Compound; Space group; System; Method; Remark; Result
Cd3MgO; Pm-3m, no. 221; -; HSEsol+SOC; -; "electronic density of states near the Fermi level (within about 0.2 eV) 0.333 states/eV per atom; modulus of rigidity (Hill average) 7.65 GPa; Young's modulus (Voigt–Reuss–Hill average) 22.14 GPa; elastic stiffness constant C11 71.76 GPa; elastic stiffness constant C12 67.65 GPa; elastic stiffness constant C44 16.90 GPa"
Ag2Cu4Pt; Imm2, no. 44; +1.2% uniaxial strain parallel to [100]; PET-OMAD-S (machine-learned potential); -; cell volume per atom 13.5 Å3/atom
TaTiW2; Fm-3m, no. 225; -; PET-MAD-S 1.6 (machine-learned potential); -; "modulus of rigidity (Hill average) 46.00 GPa; Young's modulus (Voigt–Reuss–Hill average) 128.0 GPa; elastic stiffness constant C11 244.0 GPa; elastic stiffness constant C12 173.2 GPa; elastic stiffness constant C44 54.81 GPa; Poisson's ratio (Voigt–Reuss–Hill average) 0.392"
Ga7AlSe5S3; P3m1, no. 156; -; DD-r²SCANH; -; theoretical bandgap energy 2.41 eV
C14H14N4O6; P-1; at 1.5 GPa; r²SCAN+D3(BJ); -; minimum optical phonon frequency ω_min at the Γ point (imaginary modes negative) 50.25 cm^-1
RuCoNiAl3; P-3m1, no. 164; 100% unlike-species pairs, P-3m1 ordering; DFT (LDA); doubtful: it includes the strain energy of another functional's geometry; ΔH_f -0.66 eV/atom
BaPbMnO4; I4mm, no. 107; -; DFT-r2SCAN; -; cell volume per atom 14.1 Å3/atom
Ca2CPNIBr; Pm, no. 6; -; DFT-r2SCAN; doubtful; conduction-band effective mass 1.52 m0
TaV2WTe8; Imm2, no. 44; -; rVV10; -; "electronic density of states near the Fermi level (within about 0.4 eV) 0.567 states/eV per atom; degree of spin polarisation around E_F -5.10 %; largest local magnetic moment (spin contribution) 1.007 μB"
Pd3Au; Cmmm, no. 65; -; TM; -; cell volume per atom 15.3 Å3/atom
NpMn2Ge2; I4/mmm, no. 139; -; DFT-r2SCAN; not the ground state; "electronic density of states near the Fermi level (within about 0.2 eV) 0.506 states/eV per atom; degree of spin polarisation around E_F -36.38 %; largest local magnetic moment (spin contribution) 3.751 μB"
AlSn2TaO6; Fm-3m, no. 225; keeping the ScSn2TaO6 lattice; DFT-r2SCAN; -; conduction-band effective mass 0.28 m0
C4H6N4O3S2; P-1, no. 2; at 1 GPa; HSE06+D3; doubtful; hole effective mass (harmonic mean over directions) 6.508 m0
Ca2PbO4 (calcium orthoplumbate); I4/mmm, no. 139; keeping the Ca2ZrO4 lattice; DFT-r2SCAN; -; hole effective mass (harmonic mean over directions) 0.573 m0
Co3NiAl4; P3m1, no. 156; -; rVV10; -; "elastic stiffness constant C13 92.45 GPa; elastic stiffness constant C33 187.4 GPa; elastic stiffness constant C44 40.74 GPa; largest local magnetic moment (spin contribution) 1.344 μB; Poisson's ratio (Voigt–Reuss–Hill average) 0.338; longitudinal sound speed in the polycrystalline material 5.871 km/s"
ordered Sn0.5Si0.5C3; Amm2, no. 38; +1% uniaxial strain parallel to [010]; r²SCAN+rVV10; -; "193 nm refractive index 1.092; 193 nm extinction coefficient 0.926"